DFT results

When CsPbHgCl5 [C2/c] is calculated with r2SCAN+rVV10, the cesium 5p occupation number per atom is 6.0, the occupied Cs 5p band centre relative to the VBM is -6.63 eV, the lead 6s occupation number per atom is 2.0, the occupied Pb 6s band centre relative to the VBM is -5.99 eV, the lead 6p occupation number per atom is 1.2 and the mercury 5d occupation number per atom is 10.
We ran r2SCAN+rVV10 on Cs<sub>3</sub>SbTe<sub>4</sub> [No. 217] and found that its cesium 5p occupation number per atom is 6.0, its occupied Cs 5p band centre relative to the VBM is -7.98 eV, its antimony 5s occupation number per atom is 1.5, its occupied Sb 5s band centre relative to the VBM is -9.73 eV, its antimony 5p occupation number per atom is 2.9 and its tellurium 5s occupation number per atom is 1.8.
When LaAu<sub>7</sub>Ga<sub>5</sub> [No. 44] is calculated with r2SCAN meta-GGA, the lanthanum 5d occupation number per atom is 2.3, the mean energy of the filled lanthanum 5d states measured from the Fermi level is -3.27 eV, the lanthanum 4f occupation number per atom is 0.2, the mean energy of the filled lanthanum 4f states measured from the Fermi level is -2.83 eV, the gold 5d occupation number per atom is 9.6 and the mean energy of the filled gold 5d states measured from the Fermi level is -5.02 eV.
We ran r2SCAN+U on CrUF6 [C2/m] and found that its chromium 3d occupation number per atom is 4.2, its occupied Cr 3d band centre relative to the VBM is -2.06 eV, its uranium 6d occupation number per atom is 1.1, its occupied U 6d band centre relative to the VBM is -6.97 eV, its uranium 5f occupation number per atom is 2.7 and its occupied U 5f band centre relative to the VBM is -2.12 eV.